At the TASK level, antifluorite Rh2As (remark: not checked against measurements) shows a ballistic conductance per area (across the (001) plane) of 0.749 ×10¹⁵ S/m², a ballistic conductance per area (across the (110) plane) of 0.711 ×10¹⁵ S/m², a ballistic conductance per area (across the (111) plane) of 0.723 ×10¹⁵ S/m² and a ballistic conductance per area (mean over all planes) of 0.725 ×10¹⁵ S/m².
At the r2SCAN + SOC level, CsK2 (No. 194) (r2SCAN structure) shows a ballistic conductance per area (across the (0001) plane) of 0.200 ×10¹⁵ S/m², a ballistic conductance per area (across the (10-10) plane) of 0.195 ×10¹⁵ S/m², a ballistic conductance per area (across the (11-20) plane) of 0.194 ×10¹⁵ S/m² and a ballistic conductance per area (across the (10-11) plane) of 0.205 ×10¹⁵ S/m².
At the LAK level, B19 WIr (remark: not checked against measurements) shows a ballistic conductance per area (across the (001) plane) of 0.761 ×10¹⁵ S/m², a ballistic conductance per area (across the (100) plane) of 0.976 ×10¹⁵ S/m², a ballistic conductance per area (across the (010) plane) of 0.955 ×10¹⁵ S/m², a ballistic conductance per area (across the (110) plane) of 1.01 ×10¹⁵ S/m², a ballistic conductance per area (across the (101) plane) of 0.920 ×10¹⁵ S/m² and a ballistic conductance per area (across the (011) plane) of 0.950 ×10¹⁵ S/m².
At the LAK level, K2SrIn7 (No. 63) (r2SCAN structure, axes a < b < c) shows a ballistic conductance per area (across the (001) plane) of 0.145 ×10¹⁵ S/m², a ballistic conductance per area (across the (100) plane) of 0.199 ×10¹⁵ S/m², a ballistic conductance per area (across the (010) plane) of 0.158 ×10¹⁵ S/m², a ballistic conductance per area (across the (110) plane) of 0.194 ×10¹⁵ S/m², a ballistic conductance per area (across the (101) plane) of 0.199 ×10¹⁵ S/m² and a ballistic conductance per area (across the (011) plane) of 0.164 ×10¹⁵ S/m².
According to LAK, Li4Sr3Sb4 (No. 71) (r2SCAN structure, axes a < b < c) (remark: without dispersion, so weakly bound layers or chains may lie too far apart; its Fermi surface is small, so slight doping could change this greatly) has a ballistic conductance per area (across the (111) plane) of 0.0340 ×10¹⁵ S/m².
At the DFT-r2SCAN level, PtSbSe (No. 198) (r2SCAN structure) shows a ballistic conductance per area (across the (001) plane) of 0.359 ×10¹⁵ S/m², a ballistic conductance per area (across the (110) plane) of 0.341 ×10¹⁵ S/m² and a ballistic conductance per area (across the (111) plane) of 0.348 ×10¹⁵ S/m².
At the LAK level, ThCr2Si2-type SrRh2As2 (r2SCAN structure) shows a ballistic conductance per area (across the (001) plane) of 0.439 ×10¹⁵ S/m², a ballistic conductance per area (across the (100) plane) of 0.496 ×10¹⁵ S/m², a ballistic conductance per area (across the (110) plane) of 0.524 ×10¹⁵ S/m², a ballistic conductance per area (across the (101) plane) of 0.502 ×10¹⁵ S/m² and a ballistic conductance per area (across the (111) plane) of 0.526 ×10¹⁵ S/m².
According to DFT-r2SCAN, hexagonal Laves phase ReBe2 (remark: not checked against measurements) has a ballistic conductance per area (across the (0001) plane) of 0.880 ×10¹⁵ S/m², a ballistic conductance per area (across the (10-10) plane) of 0.705 ×10¹⁵ S/m², a ballistic conductance per area (across the (11-20) plane) of 0.705 ×10¹⁵ S/m², a ballistic conductance per area (across the (10-11) plane) of 0.765 ×10¹⁵ S/m² and a ballistic conductance per area (mean over all planes) of 0.785 ×10¹⁵ S/m².
At the DFT-r2SCAN level, θ-TaN (P-6m2) (r2SCAN structure) (remark: its Fermi surface is small, so slight doping could change this greatly) shows a ballistic conductance per area (across the (0001) plane) of 0.0231 ×10¹⁵ S/m², a ballistic conductance per area (across the (10-10) plane) of 0.0347 ×10¹⁵ S/m², a ballistic conductance per area (across the (11-20) plane) of 0.0347 ×10¹⁵ S/m² and a ballistic conductance per area (across the (10-11) plane) of 0.0304 ×10¹⁵ S/m².
At the LAK level, Y2Ni12P7 (No. 174) (r2SCAN structure) shows a ballistic conductance per area (across the (0001) plane) of 0.416 ×10¹⁵ S/m², a ballistic conductance per area (across the (10-10) plane) of 0.165 ×10¹⁵ S/m², a ballistic conductance per area (across the (11-20) plane) of 0.167 ×10¹⁵ S/m² and a ballistic conductance per area (across the (10-11) plane) of 0.388 ×10¹⁵ S/m².
According to DFT-r2SCAN, LuRh3B2 (No. 191) (r2SCAN structure) has a ballistic conductance per area (across the (0001) plane) of 0.978 ×10¹⁵ S/m², a ballistic conductance per area (across the (10-10) plane) of 0.321 ×10¹⁵ S/m², a ballistic conductance per area (across the (11-20) plane) of 0.325 ×10¹⁵ S/m² and a ballistic conductance per area (across the (10-11) plane) of 0.835 ×10¹⁵ S/m².
According to DFT-HSE06, SrCu2As2 (No. 139) (r2SCAN structure) has a ballistic conductance per area (across the (001) plane) of 0.264 ×10¹⁵ S/m², a ballistic conductance per area (across the (100) plane) of 0.336 ×10¹⁵ S/m², a ballistic conductance per area (across the (110) plane) of 0.341 ×10¹⁵ S/m², a ballistic conductance per area (across the (101) plane) of 0.326 ×10¹⁵ S/m² and a ballistic conductance per area (across the (111) plane) of 0.337 ×10¹⁵ S/m².
At the DFT-r2SCAN level, CaNiGa2 (Cmcm) (r2SCAN structure, axes a < c < b) shows a ballistic conductance per area (across the (111) plane) of 0.613 ×10¹⁵ S/m².
According to r2SCAN + SOC, CaAg2Ge2 (No. 139) (remark: not checked against measurements) has a ballistic conductance per area (across the (001) plane) of 0.560 ×10¹⁵ S/m², a ballistic conductance per area (across the (100) plane) of 0.423 ×10¹⁵ S/m², a ballistic conductance per area (across the (110) plane) of 0.442 ×10¹⁵ S/m², a ballistic conductance per area (across the (101) plane) of 0.451 ×10¹⁵ S/m², a ballistic conductance per area (across the (111) plane) of 0.446 ×10¹⁵ S/m² and a ballistic conductance per area (mean over all planes) of 0.480 ×10¹⁵ S/m².
According to LAK, nickel(II) telluride (NiTe) (No. 166) (r2SCAN structure) (remark: without dispersion, so weakly bound layers or chains may lie too far apart) has a ballistic conductance per area (across the (0001) plane) of 0.469 ×10¹⁵ S/m², a ballistic conductance per area (across the (10-10) plane) of 0.696 ×10¹⁵ S/m², a ballistic conductance per area (across the (11-20) plane) of 0.683 ×10¹⁵ S/m² and a ballistic conductance per area (across the (10-11) plane) of 0.686 ×10¹⁵ S/m².
At the DFT-PBEsol level, LuZn12 (No. 139) (r2SCAN structure) shows a ballistic conductance per area (across the (001) plane) of 0.598 ×10¹⁵ S/m², a ballistic conductance per area (across the (100) plane) of 0.407 ×10¹⁵ S/m², a ballistic conductance per area (across the (110) plane) of 0.423 ×10¹⁵ S/m², a ballistic conductance per area (across the (101) plane) of 0.558 ×10¹⁵ S/m² and a ballistic conductance per area (across the (111) plane) of 0.534 ×10¹⁵ S/m².